First-principles data

The (11-20) surface of ordered Hg0.4Zn0.6Se0.6Te0.4 (R3m, #160) (d_slab = 4.2 Å) was studied in r2SCAN, where its E_vac − E_CBM equals 3.6 eV.
Within HSE03, Ag1 Al4 Ca2 Ga3 (C222, #21) is found to have a density of electronic states g(E) within roughly 0.4 eV on either side of the Fermi level of 0.241 states/eV per atom.